Computed values

Compound; Case; Method; Remark; q_Bader(reacting O) at the TS [e]; q_Bader(reacting H) at the TS [e]; q_Bader(reacting Al) at the TS [e]; q_Bader(reacting C) at the TS [e]
α-cristobalite SiO2(101) with 4.9 single silanols per nm²; "reaction Y-O-H* + AlMe3 → Y-O-AlMe2* + CH4 (next cycle's ligand exchange; following O-H* + YCp3 → O-Y(C5H5)2* + CpH and then O-Y(C5H5)2* + H2O → O-Y(C5H5)(OH)* + CpH and then O-Y(C5H5)(OH)* + H2O → O-Y(OH)2* + CpH; the grafted Y is bonded to three O and one OH of the surface), 1.63 nm² cell"; r2SCAN+rVV10; "a surface group had already gained or lost an atom, unlike in the equation; the starting fragment isn't quite the equation's; charges from the smooth valence density"; -1.46; 0.43; 2.34; -0.57